HSE06-D3(BJ)//r²SCAN+rVV10 gives the reaction Cu* + I* → Cu vacancy + CuI(g) at a top Cu atom (originally bonded to 3 I) on CuI(110) (1.52 nm² cell) (remark: not checked against measurements; includes a rearrangement of the surface; the vacancy's form may be peculiar to r2SCAN+rVV10) a ΔE<sub>des</sub> of the etch product of 4.42 eV.
DFT (r2SCAN) predicts that an N vacancy in the interfacial region of pseudomorphic Al<sub>0.25</sub>Ga<sub>0.75</sub>N on GaN(0001) (6.2 Å into GaN from interface 2, N-polarity (000-1) face of GaN touching Al<sub>0.25</sub>Ga<sub>0.75</sub>N, 4 bonds to Ga) (remark: one site in one model; one charge is only metastable; the same calculation in HSE06 missed its lab check) has an energy of the +3/+2 transition level relative to the valence-band edge of GaN of -0.09 eV, an energy of the +3/+1 transition level relative to the valence-band edge of GaN of -0.10 eV, an energy of the +2/+1 transition level relative to the valence-band edge of GaN of -0.12 eV, an energy of the +1/0 transition level relative to the valence-band edge of GaN of 2.44 eV and an energy of the 0/-1 transition level relative to the valence-band edge of GaN of 2.59 eV.
r²SCAN-D4/SMD//B3LYP-D4 with no outer waters gives the aqueous conversion of [Cu(C3H4N2)(H2O)4]²⁺ (square pyramidal, doublet, ligand bound by 1 ring N, protonated at ring N) to [Cu(C3H4N2)(H2O)5]²⁺ (octahedral, doublet, ligand bound by 1 ring N, protonated at ring N) (balanced by liquid water; ligand, in any protonation state: imidazole) (remark: not checked against measurements) a Gibbs energy change under standard-state conditions at 25 °C of -0.7 kJ/mol.
PBEsol + Boltzmann transport with a constant mean free path predicts that cubic Au1 In2 (Fm-3m, No. 225) (geometry optimized at the r²SCAN level) (remark: not checked against measurements) has a transverse ordinary magnetoresistance Δρ/ρ<sub>0</sub> (three-axis mean, B × mean free path = 100 T·nm) of 0.82 %, a transverse ordinary magnetoresistance Δρ/ρ<sub>0</sub> (three-axis mean, B × mean free path = 1000 T·nm) of 30 %, a longitudinal orbital magnetoresistance Δρ/ρ at Bℓ = 100 T nm, averaged over three axes of 0.53 % and a longitudinal orbital magnetoresistance Δρ/ρ at Bℓ = 1000 T nm, averaged over three axes of 17 %.
r²SCAN+rVV10//rev-vdW-DF2 gives the reaction CH2CHCH2O* → CH2CHCH2* + O* on Co(0001) (remark: not checked against measurements) a reaction energy relative to isolated adsorbed species, without coadsorbate interactions of -0.89 eV.
PBE0-D3(BJ)//ωB97X-D3(BJ) predicts that the gas-phase silylation reaction ZrCl<sub>4</sub> + Si<sub>2</sub>H<sub>6</sub> → Zr(SiH<sub>3</sub>)Cl<sub>3</sub> + SiH<sub>3</sub>Cl (remark: not checked against measurements) has an enthalpy of reaction at 298 K of 111.7 kJ/mol.
LC-ωPBE-D3(BJ)/SMD//B3LYP-D4 with no outer waters gives the aqueous conversion of [Mg(C6H5O7)(H2O)3]⁻ (octahedral, singlet, ligand bound by 1 alcohol OH and 2 carboxyl O, protonated at coordinated alcohol O) to [Mg(C6H5O7)(H2O)4]⁻ (octahedral, singlet, ligand bound by 1 alcohol OH and 1 carboxyl O, protonated at coordinated alcohol O) (balanced by liquid water; ligand, in any protonation state: citrate) (remark: not checked against measurements) a Gibbs energy change under standard-state conditions at 25 °C of 27.4 kJ/mol.
PBEsol on rescaled r²SCAN geometries predicts that an additional C atom in a-TaN (in one cell, at the most stable site, with nearby atoms Ta 2.11, Ta 2.16, Ta 2.16, Ta 2.19, Ta 2.27, Ta 2.31 Å away, without zero-point energy) (remark: not checked against measurements; a most stable site has a host atom moved to another place, and a lower one may have been missed; a learned potential made the glass) has a solution energy at the most stable site (per atom, from diamond) of -0.55 eV.
r²SCAN on r²SCAN+rVV10 geometries gives a Hf atom (in Br3Hf; bonded to 3 Br, and to 2 N of the surface) of reacted HfBr4 (split into Br3Hf (on N) and Br (on Si)) on amorphous Si<sub>3</sub>N<sub>4</sub> (NH<sub>2</sub>: 4.3 nm⁻², NH: 4.3 nm⁻²) (adsorbate coverage of 0.86 per nm²) (remark: one small patch, and a learned potential made the glass; the surface is metastable, as it has a lower form; other products may be lower) a Bader atomic charge q(Hf) in the electronic ground state of 2.30 e.
DFT (PBEsol) gives a (001) superlattice of rutile TiO2 and HfO2 (2 and 1 cation planes in turn, stress-free, space group P21/c, the ideal rutile cell's axes a ≤ b, single domain at 0 K and fixed strain) (remark: the same calculation in r2SCAN+rVV10 missed its lab check; the rutile cell can't hold a distortion that may lower it; functionals give different space groups; undoped rutile TiO2 comes out much too soft) an average static dielectric constant of 94.6, an out-of-plane static relative permittivity of 96.9, an ε<sub>s</sub> along a of 104, a total (electronic + ionic) dielectric constant along b of 82.9 and an ε<sub>c</sub>(0) of 96.9.
HSE06 (partly with r²SCAN force constants) + T-matrix gives an indium-for-gallium substitution in β-Ga<sub>2</sub>O<sub>3</sub> (oct. Ga site, charge state 0) (remark: not checked against measurements) a resonance frequency for phonon scattering of 3.1 THz.
HSE06 ΔSCF on r²SCAN geometries gives an O atom (neighbours Ga at 1.84 Å (which has 4 O), Zn at 1.87 Å (3 O), Zn at 1.94 Å (4 O); 2.41 Å from the defect) at an O vacancy (charge +2; the missing O was bonded to 1 Ga and 3 Zn; nearest metals Zn at 2.1 Å, Zn at 2.2 Å, Zn at 2.3 Å, Ga at 2.4 Å and Zn at 3.5 Å) in amorphous Ga-Zn oxide (Ga:Zn = 1:5) (remark: not checked against measurements; a learned potential made the glass; includes a lasting rearrangement of the glass; without the cell's charged background, about 0.2 eV higher per unit of positive charge) a ΔE<sub>B</sub>(O 1s) with respect to the pristine-film O average of 0.42 eV.
r²SCAN+rVV10 predicts that wurtzite Zn0.67Mg0.33O with Ce on 2.08% of the cation sites and compensating vacancies on 2.08% of the cation sites (stress-free, one quasi-random Zn30Mg16CeO48 cell) has an effective coordination of Zn atoms of 4.0, an average bond length of Zn of 1.971 Å, an effective coordination of Mg atoms of 4.0, an average bond length of Mg of 1.960 Å, an effective coordination of Ce atoms of 4.3 and an average bond length of Ce of 2.200 Å.
ωB97X-D3(BJ) gives gaseous TiCl3 (name: titanium trichloride) a Hirshfeld charge q(Ti) of 0.49 e, a Hirshfeld (stockholder) charge of each Cl atom of -0.16 e, a Hirshfeld spin population ρ<sub>spin</sub>(Ti) of 1.00 and a per-atom Cl Hirshfeld spin population of 0.00.
LAK on r²SCAN geometries gives heavily molybdenum-doped β-Ga<sub>2</sub>O<sub>3</sub> (C2/m) with dopants occupying 8.33% of the gallium sites (3.2×10²¹ atoms/cm³) (uncharged dopants in a regular array, each next to 6 oxygen atoms, r2SCAN lattice as before doping, SOC ignored) (remark: not checked against measurements) an rms electron–impurity matrix element times supercell volume at momentum transfer 0.87 Å⁻¹, 1.74 eV from the band edge of 23 eV Å³.
r²SCAN with half a core hole gives an O atom (neighbours Zn at 1.86 Å (which has 4 O), In at 2.12 Å (5 O), In at 2.20 Å (6 O), Zn at 2.28 Å (5 O)) in amorphous phase of In-Ga-Zn-O with 5:1:3 cation stoichiometry (melt-quench model no. 1, without defects, 1 eV smearing, energy calibration from the experimental ZnO peak position) (remark: not checked against measurements; a learned potential made the glass) an O K-edge XANES peak height (absolute cross section, peak 1 of 3) of 1.21 Mb, an oxygen K-edge photoabsorption cross section at peak 2 of 3 of 0.86 Mb and a σ<sub>abs</sub> at the 3rd of 3 O K-edge peaks of 0.44 Mb.
TASK gives an N vacancy near the interface of Si2N2O on Si(001) (3.2 Å into the amorphous Si2N2O from interface 2, at a site bonded to 3 Si) (remark: one site in one model; a metastable level in HSE06; the same calculation in HSE06 missed its lab check) a +1/0 trap level above the silicon valence band edge of 0.97 eV and a 0/-1 trap level above the silicon valence band edge of 0.40 eV.
scalar-relativistic CCSD(T) predicts that the barium–thallium neutral-atom pair in isolation (b = 0 trajectory on the lowest electronic state found, as a function of relative translational energy) (remark: not checked against measurements) has a distance of closest approach at 300 eV of 1.056 Å, a distance of closest approach at 1000 eV of 0.792 Å and a distance of closest approach at 3000 eV of 0.581 Å.
B2GP-PLYP-D3(BJ)//ωB97X-D3(BJ) gives Ir(O)H<sub>2</sub> → Ir(O)H + H (gas phase) (remark: not checked against measurements) a ΔE<sub>diss</sub>(0 K) of 2.85 eV.
B3LYP-D4/C-PCM predicts that the second transition state in the aqueous cleavage of the Si-O bond of Si(OH)2-O in the ring Si(OH)2O(SiH2O)2 (a cluster model of strained SiO2) by HF with H3O⁺ (3 further explicit waters, etchant at 1 mol/L, its parts already together, associative path; at this point: H transfer) has a Si-O bond distance (bond to the leaving group) of 1.886 Å and an abs(ν<sub>imag</sub>) of 604 cm⁻¹.
r²SCAN+rVV10 predicts that the etch step *AlCl + *Cl → AlCl2(g) (the Al is an adatom, and takes Cl from the terrace) on NiAl(110) bearing 6.5 Cl per nm² on the terrace (0.92 nm² slab cell) has a ZPE correction to E<sub>a</sub> of -0.01 eV.
hybrid DFT (HSE06) predicts that a carbon interstitial defect in corundum (Al<sub>2</sub>O<sub>3</sub>) (charge +1, spin 1/2, about C1 symmetry, nucleus: O with 1 C at 1.45 Å and 3 Al at 1.94 to 2.08 Å, 1.45 Å from the atom with the most spin) (remark: this charge is never the stable one) has a smallest-magnitude principal value of the ¹⁷O hyperfine tensor of -0.94 MHz, an intermediate-magnitude principal value of the ¹⁷O hyperfine tensor of 1.12 MHz, a largest-magnitude principal value of the ¹⁷O hyperfine tensor of -26.8 MHz and an A<sub>iso</sub>^core(¹⁷O) of 4.79 MHz.
rev-vdW-DF2//r²SCAN+rVV10 gives the reaction Ru(tmm)(CO)3 → Ru(tmm)(CO)2* + CO* (Ru(tmm)(CO)3 = tricarbonyl(trimethylenemethane)ruthenium) at a full inhibitor layer of benzotriazole (bound by benzotriazole → C6H5N3*; 1.9 per nm²), less one molecule per cell, on bare Ru(0001) (1.57 nm² cell) (remark: not checked against measurements) an apparent barrier (transition state vs. separated reactants) of -3.15 eV, a TS energy on the inhibited surface relative to that on the uninhibited surface, each at its best site of 0.19 eV and a reaction energy from the separated reactants to the adsorbed products of -3.35 eV.
optB88-vdW//rev-vdW-DF2 predicts that hexagonal Nb1 Si2 (10-11) (P6<sub>4</sub>22, No. 181) (outer planes as cut: NbSi/Nb/NbSi/Si at depths of 0.0/0.6/1.2/1.7 Å) (remark: not checked against measurements) has a vacuum work function of 4.15 eV. Measurements on Nb1 Si2 (P6222) find a work function of 4.34 eV.
rev-vdW-DF2 predicts that Ti on Mo's site beside a vacancy of Se in free-standing monolayer 2H-MoSe2 (remark: such values missed their lab check) has a donor level (+/0) above E<sub>v</sub> of -0.16 eV, a donor level (+/0) below E<sub>c</sub> of 1.65 eV, an ε(+1/0) vs. vacuum of -5.69 eV, an acceptor level (0/-) above E<sub>v</sub> of 0.59 eV, an acceptor level (0/-) below E<sub>c</sub> of 0.90 eV and an ε(0/-1) vs. vacuum of -4.94 eV.
a collision-limit estimate on ωB97M(2)//PBE0-D3(BJ) gives the gas-phase reaction Ru(CO)4(SMe2) → Ru(CO)3(SMe2) + CO (remark: not checked against measurements) a maximum possible log10 k∞ at 200 °C, k∞ in s⁻¹ of 4.5, a maximum possible log10 k∞ at 300 °C, k∞ in s⁻¹ of 6.8 and a maximum possible log10 k∞ at 400 °C, k∞ in s⁻¹ of 8.5.
optB88-vdW//rev-vdW-DF2 gives the reaction SiH2F* → SiH2* + F* on Ir(211) (remark: not checked against measurements; a pose with a barely broken bond is lower) a reaction energy relative to isolated adsorbed species, without coadsorbate interactions of 0.32 eV.
r²SCAN+rVV10 on rescaled r²SCAN geometries gives one F atom captured by the Al monovacancy in tetragonal Al3 Ru2 (I4/mmm, No. 139) (lowest-energy Al site) (remark: not checked against measurements) a common logarithm of the vacancy content per matrix atom that puts half of the F in F–vacancy complexes at 100 °C of -24.8, a common logarithm of the vacancy content per matrix atom that puts half of the F in F–vacancy complexes at 400 °C of -14.0 and a common logarithm of the vacancy content per matrix atom that puts half of the F in F–vacancy complexes at 800 °C of -9.0.
harmonic transition-state theory on RPBE//rev-vdW-DF2 gives the surface reaction C<sub>2</sub>H<sub>2</sub>(ads) + O(ads) → CHC(ads) + OH(ads) on W(110) a lg(k<sub>f</sub>/s⁻¹) at 200 °C, site-normalised, unit coverages of -6.5, a lg(k<sub>f</sub>/s⁻¹) at 300 °C, site-normalised, unit coverages of -3.1, a lg(k<sub>f</sub>/s⁻¹) at 400 °C, site-normalised, unit coverages of -0.6 and a log10 k<sub>b</sub> (s⁻¹ per site, unit coverages) at 300 °C of 8.3.
PBE0-D3(BJ) gives the gas-phase reaction TiBr4 + H2 → TiHBr3 + HBr (remark: not checked against measurements; the saddle lies below the separated products) a H<sub>TS</sub> − ΣH(separated reactants) at 298 K, one step of 163.7 kJ/mol and an entropy of activation at 298 K and 1 bar (elementary step, from separated reactants) of -98 J/(mol K).
ωB97M-V without VV10//ωB97X-D3(BJ) predicts that gaseous Al(CH2SiMe3)Cl2 (name: dichloro(trimethylsilylmethyl)aluminium) has an electric dipole moment of 2.80 D.
r²SCAN+rVV10 gives the band of the bend of SiH bonded to Ge and two Si (2 modes per cell) at the reacting site after the step Cl* + H* → HCl(g) (with one atom from each of two neighbouring top atoms that aren't dimerised (SiH-Cl and GeH-H); each site atom also has an outer H) on otherwise H-passivated Si(001)-(2×1) surface (2.4 nm² per periodic cell) (remark: not checked against measurements; this method's intensities are noisy on Si and Ge, and weak ones by twofold or more; the product may have lower forms) an IR intensity per cell with the field normal to the surface of 0.1 km/mol.